DFT results

PBEsol ΔSCF on r²SCAN+rVV10 geometries gives an N atom (bonded to 2 C and Zr, and to Hf of the surface; N-C 1.46 to 1.48 Å, N-Zr 2.37 Å, N-surface Hf 2.37 Å) of intact adsorbed ZrCp(NMe2)3 on HfO2(-111) (monoclinic, clean surface) (at a coverage of 0.76/nm²) (remark: not checked against measurements) a ΔBE N 1s vs. isolated ZrCp(NMe2)3 molecule (N bonded to 2 C and Zr, 3-atom average) of 0.36 eV. transition-state theory on PBEsol predicts that an aluminum adatom on rhodium (110) (remark: the same calculation in r2SCAN+rVV10 missed its lab check on barriers; the prefactor is assumed, and may be tenfold off) has a k_ex per path, adatom ↔ surface atom (T = 25 °C) of 2.5 s⁻¹, a k_ex per path, adatom ↔ surface atom (T = 100 °C) of 660 s⁻¹, a k_ex per path, adatom ↔ surface atom (T = 250 °C) of 390000 s⁻¹ and a k_ex per path, adatom ↔ surface atom (T = 400 °C) of 1.3e+07 s⁻¹. optB88-vdW//rev-vdW-DF2 gives the dissociation step *SiH(CH3)2 → *SiHCH3 + *CH3 on the (111) facet of Pt (remark: the same calculation in rev-vdW-DF2 missed its lab check; an earlier saddle may be higher; a reactant or product has no intact minimum; further bonds break past the saddle) a reaction barrier measured from the adsorbed reactant of 0.17 eV. GGA-PBEsol gives polar Pca2₁ HfO2 with cation-site fractions of 9.38% La and 9.38% V (0 GPa, one Hf26La3V3O64 quasirandom supercell, spatially uniform +P to −P switching, cross-plane oxygen motion through Pbcm) (remark: the same calculation in r2SCAN+rVV10 missed its lab check; the polar phase is strongly distorted; real films switch at far lower fields) an intrinsic coercive field from max. dE/dP along the path, forward switching of 22.9 MV/cm and an E_c (intrinsic, max. path slope, backward) of 14.3 MV/cm.